Calculated properties

Formula & Symmetry & System & Method & Theoretical band gap [eV] & measured \\
\hline
ceria (CeO2) & Fm-3m & (111) surface, 15.6 Å film & r²SCAN+SOC & 2.07 & bulk CeO2 (Fm-3m): band gap = 3.2 eV (bulk) \\